First-principles data

When the gas-phase reaction Ga(C<sub>2</sub>H<sub>5</sub>)<sub>3</sub> + HI → Ga(C<sub>2</sub>H<sub>5</sub>)<sub>2</sub>I + C<sub>2</sub>H<sub>6</sub> is calculated with transition-state theory with Eckart tunneling on r²SCAN-D4//ωB97X-D3(BJ) (remark: the same calculation in ωB97M-V missed its lab check on rates), the log10 k at 100 °C (high-pressure limit, k in cm³ molecule⁻¹ s⁻¹) is -12.4, the log10 k at 200 °C (high-pressure limit, k in cm³ molecule⁻¹ s⁻¹) is -12.7, the log10 k at 300 °C (high-pressure limit, k in cm³ molecule⁻¹ s⁻¹) is -12.8 and the log10 k at 400 °C (high-pressure limit, k in cm³ molecule⁻¹ s⁻¹) is -12.8.
We ran LAK on r²SCAN geometries on an O atom (neighbours Zn at 2.00 Å (which has 4 O), In at 2.05 Å (5 O), In at 2.10 Å (5 O); 2.54 Å from the defect) at an O vacancy holding one H (charge +1; as H on metal; the missing O was bonded to 2 In and 2 Zn; nearest metals Zn at 2.0 Å, Zn at 2.1 Å, In at 2.1 Å, In at 2.4 Å and Zn at 3.4 Å) in amorphous In-Zn-O with In:Zn = 1:2 (remark: such values missed their lab check; a learned potential made the glass) and found that its ¹⁷O quadrupole coupling C_Q (eQV_zz/h) is 5.23 MHz and its electric field gradient asymmetry parameter is 0.57.
When Si–Si bond cleavage in the silicon cluster model Si(SiH<sub>3</sub>)<sub>2</sub>(OH)-SiH<sub>3</sub> by HF and acetic acid in aqueous solution (3 further explicit waters, etchant at 1 mol/L, its parts already together, associative path) is calculated with B3LYP-D4/C-PCM (remark: this method missed its lab check), the Gibbs energy change at 25 °C on going from the structure at the foot of the ωB97M-V barrier to the one at its top is 102.4 kJ mol⁻¹.
We ran HSE06 (relaxed in HSE06) on H interstitial in amorphous In-Ga-O (In:Ga = 3:1) (remark: a learned potential made the glass; not checked against measurements; some of its traps are shallow in r2SCAN, and may ionise in a larger cell) and found that its std. dev. across sites of the relative energy of OH with two neighboring trapped electrons vs. the hydride (charge -1) is 0.64 eV.